Computed values

Q: What does rev-vdW-DF2 give for Ru(CH2CHCHCH2)(PhEt) adsorbed on Ru(0001) precovered with 5.0 O per nm² (1.59 nm² cell, PhEt: ethylbenzene) (remark: this method missed its lab check on clean surfaces; a pose with a barely broken bond is lower; an adsorbed state may be short-lived)?
A: The adsorption energy (negative if bound) is -2.63 eV.

Q: What does HSE give for interstitial-type H defect near the boundary of non-crystalline La2O3 on non-crystalline HfO2 (z = 5.3 Å into a-La2O3 (z = 0 at interface 2), bonding neighbors: q = +1, 1 La + 1 O, and q = -1, 3 La) (remark: one site in one model; includes a wider rearrangement of the stack; this method missed its lab check)?
A: The transition level above valence band of amorphous La2O3 (+1/-1) is 2.95 eV, the transition level below conduction band of amorphous La2O3 (+1/-1) is 1.77 eV, the transition level above valence band of amorphous HfO2 (+1/-1) is 3.66 eV and the transition level below conduction band of amorphous HfO2 (+1/-1) is 1.89 eV.

Q: What does PBEsol on r2SCAN geometries give for Y interstitial in a-SiOCN with 11% H (ground-state site in each structural model, averaged over models) (remark: not checked against measurements; the glass is a bond-switching model)?
A: The transition level above valence band (+3/+1) is 0.76 eV.

Task: estimate the r²SCAN result for Mg on Al's site next to Y on Al's site in α-Al2O3 (R-3c) (in its lowest form at each charge) (remark: not checked against measurements).
Answer: relaxation volume (charge 0) 16.9 Å³

Task: estimate the HSE06-D3//r2SCAN+rVV10 result for MoF6 on hydroxyl-covered wurtzite ZnO (10-10) with μ1-OH, bridging OH and H2O densities of 3.0, 3.0 and 3.0 nm⁻², respectively (coverage 0.75 per nm², reacted: MoOF6 (with O from the surface, on Zn)) (remark: not checked against measurements; other products may be lower).
Answer: reactive adsorption energy from the gas (negative if exothermic) -2.29 eV

Task: estimate the r²SCAN result for Ge:Mg (Fd-3m, 3.12 at.% substitutional, N_Mg = 1.4×10²¹ cm⁻³) (ordered array of charge-neutral dopants, undoped r2SCAN cell parameters, dopant point group -43m) (remark: not checked against measurements).
Answer: mean nearest-neighbor distance of Mg 2.554 Å, displacement of Mg from the lattice site 0.00 Å and mean nearest-neighbor distance of the replaced atom in the undoped host 2.458 Å

Q: What does DD-PBE0 on HSE06 geometries give for a substitutional Re impurity at the Ga site (Re_Ga) in hexagonal GaN (charge +2, spin 1, about C3v symmetry, nucleus: N with 4 Ga at 1.93 to 1.96 Å, 3.77 Å from the atom with the most spin, mean of 6 alike) (remark: the sign means little, as η is near 1)?
A: The quadrupole coupling eQVzz/h of ¹⁴N is -0.18 MHz.

Task: estimate the rev-vdW-DF2 result for NbCl5 adsorbate on a clean CoSi2(111) substrate ending in a Si/Co/Si trilayer (molecularly adsorbed at 0.91 per nm²) (remark: not checked against measurements; partly dissociated, with a bond stretched by over 18%; at best metastable, as a reacted form is lower in r2SCAN+rVV10).
Answer: adsorption energy (negative if bound) -1.59 eV

Task: estimate the HSE result for an adatom of Ti on free-standing monolayer WS2 (2H) under 2% biaxial tension (remark: not checked against measurements).
Answer: binding energy of the free neutral atom to the sheet (positive if bound) 1.97 eV

Q: What does DFT-LDA give for Be/Sb co-substituted anatase TiO2 with 1 Be and 2 Sb on the Ti sublattice per 16 f.u. (lowest-energy configuration found, zero stress, space group P1, axes of the ideal anatase cell with a ≤ b) (remark: not checked against measurements)?
A: The lattice constant a is 3.766 Å, the lattice constant b is 3.769 Å, the lattice constant c is 9.509 Å, the volume per formula unit is 33.74 Å³ and the largest deviation of a cell angle from 90° is 0.3 degrees.

Q: What does HSE give for Ti on Hf's site next to a vacancy of O in HfSiO4 (I41/amd) (in its lowest form at each charge) (remark: the supercell may bias an open shell's anisotropy; it may have changed its form; not checked against measurements)?
A: The transition level above the valence band top at +2% biaxial strain in the (001) plane (+1/0) is 3.989 eV.

Q: What does optB88-vdW//rev-vdW-DF2 give for the reaction CH3OH* → CH3O* + H* on Ir(111) precovered with 2.9 PF3 per nm² (1.03 nm² cell) (remark: not checked against measurements)?
A: The reaction energy (each species adsorbed separately) is 0.23 eV.

Q: What does r2SCAN+rVV10//rev-vdW-DF2 give for the reaction Al(CH3)3* → Al(CH3)2* + CH3* on Rh(211) precovered with 1.7 acac per nm² (1.78 nm² cell, acac: acetylacetonate) (remark: the same calculation in rev-vdW-DF2 missed its lab check on clean surfaces' barriers; an adsorbed state may be short-lived; it may split as it lands; only an estimate, as no saddle converged; the slab's lower magnetic state isn't used)?
A: The activation barrier from the adsorbed reactant is 0.33 eV.

Q: What does HSE06 on r2SCAN geometries give for a Ga atom (bonded to 4 O; 3.99 Å from the defect) at interstitial H (charge -1; as a hydroxyl; nearest metals Ga at 2.4 Å, Ga at 2.8 Å, Zn at 2.8 Å, In at 2.9 Å and In at 3.1 Å) in amorphous phase of In-Ga-Zn-O with 2:3:1 cation stoichiometry (remark: such values missed their lab check; a learned potential made the glass; it may ionize in a larger cell; metals trap two of the electrons, and in HSE06 such forms are almost never as stable as charge +1; includes a lasting rearrangement of the glass)?
A: The quadrupole coupling C_Q of ⁷¹Ga is -11.1 MHz.

Q: What does HSE06 on r2SCAN geometries give for a Ga atom (bonded to 5 O; to 4 O without the defect; 3.59 Å from the defect) at an O vacancy holding one H (charge +1; as H on metal; the missing O was bonded to 1 In, 1 Ga and 1 Zn; nearest metals Ga at 1.9 Å, In at 2.2 Å, Zn at 2.2 Å, Ga at 3.4 Å and Ga at 3.6 Å) in amorphous phase of In-Ga-Zn-O with 1:4:1 cation stoichiometry (remark: such values missed their lab check; a learned potential made the glass)?
A: The quadrupole coupling C_Q of ⁷¹Ga is -27.2 MHz.

Q: What does ωB97M-V/SMD//B3LYP-D4 give for the aqueous cleavage of the Ti-N bond of Ti(OH)3-NHTi(OH)3 (a cluster model of the oxidised surface of a nitride of Ti) by acetic acid (1 M etchant, 3 more waters treated explicitly, bond from the metal to the incoming group forms first) (remark: this method missed its lab check; no saddle was found, so a constrained structure stands in for it; includes the metal's uptake of water; the metal may hold too few waters; forms with a further bridge, which can be much lower, were left out)?
A: The electronic energy of the second transition state relative to the separated reactants (Ti-N breaks) is -99.6 kJ/mol.

Task: estimate the r2SCAN+rVV10 result for a parallel bilayer of CdI2-type ZnBr2 on SnSe2 with its upper layer shifted 5/6 of the cell's long diagonal from AbC CaB stacking (sites lettered from the bottom, anions in capitals, strained to a common lattice, AbC AbC is at 1/3) (remark: not checked against measurements).
Answer: energy relative to AbC AbC stacking 39.82 meV per unit cell, interlayer spacing between the facing atomic planes 3.624 Å and electrostatic potential step (vacuum above minus below) 59.2 mV

Q: What does r²SCAN give for an O atom (bonded to 4 In; 3.89 Å from the defect) at an O vacancy (charge +2; the missing O was bonded to 3 In; nearest metals In at 2.3 Å, In at 2.4 Å, In at 2.8 Å, In at 3.6 Å and In at 3.6 Å) in amorphous phase of In-Ga-Zn-O with 4:1:1 cation stoichiometry (remark: such values missed their lab check; a learned potential made the glass; includes a lasting rearrangement of the glass)?
A: The quadrupole coupling C_Q of ¹⁷O is 4.30 MHz and the field-gradient asymmetry η is 0.61.

Q: What does r²SCAN give for interstitial Fe near the interface of SiO2 on Si(001) (model 2) (1.5 Å into the Si from interface 1, bonded to 4 O at charge +2, bonded to 6 Si at charge -2) (remark: one site in one model; one charge is only metastable; includes a wider rearrangement of the stack; the defect moves or rebonds away from this site)?
A: The transition level above valence band of Si (0/-1) is 1.21 eV.

Task: estimate the harmonic transition-state theory on rev-vdW-DF2 result for the elementary step Co(CH2CHCH2)(CO)3* + O* → Co(CH2CHCH)(CO)3* + OH* on Co(0001) (remark: this method missed its lab check on barriers; a ligand is bound by another atom than usual).
Answer: log10 of the forward rate constant in s⁻¹ (200 °C, per site at unit coverages) 1.6, log10 of the forward rate constant in s⁻¹ (300 °C, per site at unit coverages) 3.6 and log10 of the forward rate constant in s⁻¹ (400 °C, per site at unit coverages) 5.1

Q: What does HSE give for W at an interstitial site (W_i) in cubic Y2O3 (at the energy minimum of the migration path) (remark: the supercell may bias an open shell's anisotropy; not checked against measurements)?
A: The lowest principal value of the elastic dipole (positive if it expands the crystal) (charge +2, Fermi level at the valence band top) is 6.5 eV, the middle principal value of the elastic dipole (positive if it expands the crystal) (charge +2, Fermi level at the valence band top) is 10.2 eV and the highest principal value of the elastic dipole (positive if it expands the crystal) (charge +2, Fermi level at the valence band top) is 13.7 eV.

Task: estimate the r2SCAN molecular dynamics result for the recoil ejection of F from the surface of bare p(2×2) buckled-dimer (100) surface of germanium modified by adding 9.4 fluorine atoms per square nanometer (T = 0 K, cell area A = 1.28 nm², E_recoil = 5.41 eV, outward and ⊥ surface, outermost F bound to 1 surface Ge, single trajectory).
Answer: rise of the F (at 7.73 fs) 0.53 Å, rise of the F (at 17.74 fs) 1.06 Å, rise of the F (at 31.65 fs) 1.58 Å, rise of the F (at 46.77 fs) 2.02 Å and rise of the F (at 69.65 fs) 2.56 Å

Q: What does r2SCAN+rVV10 give for the ligand transfer Cl* + Al(CH3)3 → CH3* + AlCl(CH3)2, which hands CH3 to a top Cu atom (originally bonded to 3 Cl) on CuCl(110) (1.60 nm² cell) (remark: not checked against measurements; the product has a lower form; the whole slab distorted, so it may not be the real surface)?
A: The reaction energy (from the separated reactants to the separated products) is 0.65 eV.

Q: What does PBE0-D3(BJ)/SMD//B3LYP-D4 with 12 explicit outer waters give for the aqueous equilibrium [Au(C6H5N3)(H2O)3]³⁺ ⇌ [Au(C6H5N3)(OH)(H2O)2]²⁺ + H⁺ (ligand, in any protonation state: benzotriazole) (remark: the same calculation in ωB97M-V/SMD missed its lab check; the method's mean absolute error on like measurements is 2.2 log units)?
A: The pKa at 25 °C is -4.4.

Task: estimate the PBE0-D3(BJ)//ωB97X-D3(BJ) result for the gas-phase abstraction Ru(cymene)(tmm) + F → Ru(cyclo[C(C(CH3)2)CHCHC(CH3)CHCH])(tmm) + HF (cymene: p-cymene, tmm: trimethylenemethane) (remark: the same calculation in ωB97M-V missed its lab check on transition metals' reaction enthalpies).
Answer: reaction enthalpy at 298 K -202.0 kJ/mol

Q: What does PBEsol on r2SCAN+rVV10 geometries give for a free-standing (101) film of 6 cation layers cut from anatase (I41/amd) TiO2 (2×1 cell, bare, doped with 1 Ca for Ti and 1 O vacancy per 39 Å² cell, dopants in the second cation layer) (remark: the same calculation in r2SCAN+rVV10 missed its lab check)?
A: The segregation energy from the film's middle (negative if favorable) is -0.054 eV per Ca.

Task: estimate the PBEsol + non-self-consistent spin-orbit coupling on rescaled r2SCAN geometries result for an unsupported (111) film with a thickness of 0.64 nm, made of TaN (Fm-3m, No. 225) (5-atomic-layer slab, Ta termination on both surfaces, 300 K, current ∥ [10-1]) (remark: not checked against measurements).
Answer: ballistic conductance per width (Fermi level shifted by -0.2 eV) 4.75 G₀/nm, ballistic conductance per width (Fermi level shifted by -0.1 eV) 4.36 G₀/nm, ballistic conductance per width (Fermi level shifted by +0.1 eV) 6.58 G₀/nm and ballistic conductance per width (Fermi level shifted by +0.2 eV) 7.41 G₀/nm

Q: What does RPBE//rev-vdW-DF2 give for decomposition of SiH2I2* to SiHI2* + H* on Ni/Si-terminated NiSi(111) preloaded with 1.9 (EtCp)/nm² (supercell area of 1.54 nm²) (remark: the saddle has no imaginary mode on a rigid slab; the reactant is unbound in this method, so this means little; the top lies below the separated reactants or products)?
A: The activation barrier from the adsorbed reactant is -0.02 eV.

Task: estimate the r²SCAN result for Br-doped wurtzite CdSe (P6₃mc) with 6.25% of the Se sites replaced by Br (1.1×10²¹ cm⁻³) (neutral dopants in a periodic supercell, lattice constants fixed at the undoped r2SCAN+rVV10 values, without SOC) (remark: the same calculation in HSE06 missed its lab check).
Answer: rise of the absorption edge (undoped host with as many electrons in rigid bands) 1.556 eV, optical effective mass (undoped host with as many electrons in rigid bands) 0.470 m_e and unscreened plasma energy (undoped host with as many electrons in rigid bands) 1.80 eV

Task: estimate the r2SCAN+rVV10 result for the etch step (*N)2GeF2 + HF(g) + H2O(g) → (*N)GeF3···*NH + H2O(g) (HF adding across the Ge-N back bond, with H2O as the proton's relay; once the site has reacted with 1 HF; Ge in place of the reacting Si atom; the site also has a dative bond to *NH2) on β-Si3N4(0001) with NH2 and NH coverages of 6.0 and 6.0 nm⁻² (cell area 1.50 nm²) (remark: not checked against measurements).
Answer: co-adsorption energy of both molecules before reaction (negative if bound) -1.63 eV

Q: What does r²SCAN give for an O atom (bonded to 1 In, 2 Ga and 1 Zn; 2.64 Å from the defect) at interstitial H (charge -1; as H on metal; nearest metals In at 1.8 Å, Ga at 1.9 Å, Ga at 2.3 Å, In at 2.6 Å and Ga at 3.7 Å) in amorphous phase of In-Ga-Zn-O with 3:2:1 cation stoichiometry (remark: not checked against measurements; a learned potential made the glass; usually not the lowest form at this charge; includes a lasting rearrangement of the glass; without the cell's charged background, about 0.2 eV higher per unit of positive charge; with the core hole its sign may differ)?
A: The initial-state O 1s binding-energy shift (relative to its element's mean in the defect-free film) is 0.52 eV and the initial-state O 1s binding-energy shift (relative to the same atom without the defect) is 0.10 eV.

Task: estimate the rev-vdW-DF2 result for NH3(ads) on F-precovered Mo(321) with an F areal density of 10.8 × 10^14 cm⁻² (supercell area of 1.11 nm²).
Answer: shortest bond from adsorbate N to surface Mo 2.36 Å and longest N-H bond length within the adsorbate 1.03 Å